Crystal, Symmetry, Method, Result
Sc3Cu4Si4, Immm, r2SCAN, phonon-limited resistivity at 300 K along the most conductive direction (r2SCAN) 11.78 μΩ cm; weight resistivity due to phonon scattering (T = 300 K) 84.1 μΩ cm g/cm³
KPd5As3, Cmcm, r2SCAN, phonon-limited resistivity at 300 K along the most conductive direction (r2SCAN) 71.74 μΩ cm